Simulation summary

| crystal | method | result |
|---|---|---|
| HfNBr bilayer (space group No. 59) | r2SCAN+rVV10 | work of separation W_sep 0.228 J m-2; shear stiffness 16.3 GPa/nm; interlayer gap between outermost atomic planes 2.786 Å |
| 1L-antimonene in contact with ZrSiTe | r2SCAN+rVV10 | work of separation without relaxation 0.259 J m-2; vertical distance between the monolayer and the surface 3.582 Å; contact work function 4.890 eV; vacuum-level shift ΔE_vac upon sheet adsorption -0.028 eV |